crystal, case, method, remark, result
the gas-phase dissociation RhCp(C2Me2)(CO)⁻ (rearranged) → RhCp(C2Me2)⁻ + CO, C2Me2: 2-butyne, ωB97M-V//ωB97X-D3(BJ), not checked against measurements; far from the other functionals, dissociation energy at 0 K 0.53 eV
gas-phase formation of Ni(CH2CHCH2)(NH2NH) and CH3CHCH2 from Ni(CH2CHCH2)2 and N2H4 by protonolysis, -, ωB97M-V//ωB97X-D3(BJ), this method missed its lab check on activation energies, "enthalpy of activation at 298 K (singlet pathway, from separated reactants) 69.5 kJ mol⁻¹"